Calculations on a freestanding (001)-oriented ZrO2 thin film 6 cation layers thick, cut from the ferroelectric orthorhombic Pca2_1 phase (unpassivated film, in-plane lattice biaxially strained by +3%, c is the polar axis, surface names follow its pre-relaxation polarization) with r²SCAN+rVV10 (remark: not checked against measurements; the film left that phase as it relaxed, and what it became depends on the search) yield an effective coordination number in cation layer 1 (counted from the polarization's positive face) of 5.1, an effective coordination number in cation layer 2 (counted from the polarization's positive face) of 6.6, an effective coordination number in cation layer 3 (counted from the polarization's positive face) of 6.6, an effective coordination number in cation layer 4 (counted from the polarization's positive face) of 6.6, an effective coordination number in cation layer 5 (counted from the polarization's positive face) of 6.6 and an effective coordination number in cation layer 6 (counted from the polarization's positive face) of 5.1.
Calculations on a freestanding (010)-oriented HfO2 thin film 6 cation layers thick, cut from the ferroelectric orthorhombic Pca2_1 phase (top and bottom surfaces each with 1 adsorbed HCl per 26 Å² cell, polar direction c) with r²SCAN+rVV10 (remark: not checked against measurements) yield an effective coordination number in cation layer 1 (counted from the surface, mean of both faces) of 6.0, an effective coordination number in cation layer 2 (counted from the surface, mean of both faces) of 6.8 and an effective coordination number in cation layer 3 (counted from the surface, mean of both faces) of 6.9.
Calculations on a freestanding (101)-oriented Hf0.5Zr0.5O2 thin film 4 cation layers thick, cut from the ferroelectric orthorhombic Pca2_1 phase (spontaneous polarization along c, Hf/Zr/Hf/Zr plane sequence, bare slab) with r²SCAN+rVV10 (remark: not checked against measurements) yield an effective coordination number in cation layer 1 (counted from the polarization's positive face) of 5.2, an effective coordination number in cation layer 2 (counted from the polarization's positive face) of 6.6, an effective coordination number in cation layer 3 (counted from the polarization's positive face) of 6.3 and an effective coordination number in cation layer 4 (counted from the polarization's positive face) of 4.8.